Simulation summary

Crystal  Symmetry  Case  Functional  Remark  Work function [eV]
Zr3C2N  P6322  (10-10) surface, 9.7 Å film  r²SCAN+SOC  -  3.4
VTiHfN₃ (112̄0)  P3m1  4.6 Å film  r²SCAN+rVV10  doubtful  3.5